Crystal  Symmetry  System  Method  Remark  Result
B5P3Sb2  R3m  -  optB86b-vdW  -  calculated bandgap 0.2 eV
WV2S6  R-3  -  PBEsol+DMFT  -  largest long-lived d-shell local moment in the paramagnetic state 0.529 μB; largest instantaneous d-shell magnetic moment 1.903 μB; ratio of the quasiparticle effective mass to the band mass 1.401
CuGaHg2Se4  I-42m  -  N12  -  V/N 25 Å3/atom
Al2As4Sr3  C2/c  P = 1 GPa  DFT (PBEsol)  -  V/N 26 Å3/atom
Ag2Br6PbSn  Cm  -  B1WC  -  calculated minimum vertical band gap 3.636 eV
Ca4Pt  P2/m  -  GAM  -  V/N 37 Å3/atom
CsBeCl3  C2/m  -  r2SCAN+D4  -  conduction-band effective mass 0.42 m0
Bi4MgO8  P-1  -  hybrid DFT (HSE06)  -  calculated minimum vertical band gap 2.132 eV
SnV6W  Pm-3  -  hybrid DFT (HSE06)  -  lowest q = 0 optical phonon frequency ν_opt (minus sign if imaginary) 84.92 1/cm
ordered Al0.25Ga0.75Sb  P-43m  -  r2SCAN+rVV10  -  E_mix (ref. GaSb and AlSb, both F-43m) 3.382 meV/atom
Na2AgAuTe2  P-6m2  -  N12  without LO-TO splitting  ω_max(Γ) 157 1/cm
Al2NP  P3m1  -  hybrid DFT (HSE06)  doubtful: the gap is so narrow that the bands may be inverted  conduction-band effective mass 0.23 m0